Calculations on a neutral vacancy on the N sublattice (next to 2 In, 3 Sc and 1 Y) in YSc$_4$InN$_6$ (yttrium scandium indium nitride) (Pm, monoclinic) (24-atom supercell) with HSE06 yield a calculated maximum bandgap in the neighbourhood of the Fermi energy of 0.963 eV and a calculated HOMO-LUMO energy gap ΔE$_{HL}$ of 0.000 eV. Calculations on the (0 0 1) surface of CuRb$_2$Cl$_2$Br$_2$ (Cmce, orthorhombic) (7.1 Å thick) with HSE06 yield an E$_{vac}$ − E$_{CBM}$ of 4.71 eV. Calculations on Ru$_2$IrCo$_4$ intermetallic (R3m, rhombohedral) with vdW-DF-C09 yield a near-Fermi-level density of states (DOS, window half-width ≈ 0.2 eV) of 1.306 states/eV per atom, a spin polarisation in the vicinity of the Fermi level of -23.21 % and a largest local magnetic moment (spin contribution) of 1.490 Bohr magnetons. With PET-OMat-S (machine-learned potential), we obtain for ZrTa$_5$Ir$_2$ intermetallic (P$\bar{4}$m2, tetragonal) a transverse elastic wave velocity in the polycrystal of 2.376 km/s and a Debye characteristic temperature from elastic data of 303.9 K.